First-principles data

Calculations on orthorhombic RuLiO3 (ruthenium lithium oxide) (space group Pmmm) with DFT (PBEsol) (remark: without LO-TO splitting) yield a highest-frequency Γ mode without LO–TO splitting of 829 cm-1.
With WC, we obtain for Cs3ClBr2 (space group P-3m1) a calculated smallest direct gap of 4.412 eV.
Calculations on monoclinic Mg-Sn compound MgSn2 (space group C2/m) with DFT-LDA yield a formation energy per atom of 0.03 eV per atom.
Calculations on trigonal La-Sc-Cu-Ga compound LaScCu2Ga2 (space group P-3m1) (3 GPa) with DFT (r2SCAN) yield a softest optical mode frequency at q = 0 (negative if unstable) of 80.62 cm-1.
Calculations on monoclinic Sr2CaSnTe2Se2 (space group P2/m) (applied [001]–[010] shear of +1.2%) with hybrid DFT (HSE06) yield a calculated smallest direct gap of 2.325 eV.
Calculations on tetragonal FeCo2AlC (iron cobalt aluminum carbide) (space group P4/mmm) (+1% equibiaxial strain in (100)) with MACE-MPA-0 (machine-learned potential) (remark: without LO-TO splitting) yield a highest-frequency Γ mode without LO–TO splitting of 577 cm-1.
With optB86b-vdW, we obtain for tetragonal Mg-Nb-Rh compound MgNbRh2 (space group P4/mmm) a density of states within about 0.2 eV of the Fermi energy of 0.874 states/eV per atom and a ⟨vF⟩ of 3.807 10⁵ m/s.
Calculations on Zr7Au (space group P4/mmm) (on the lattice of Nb7Au) with HSE12s yield a calculated band gap of 0.00 eV.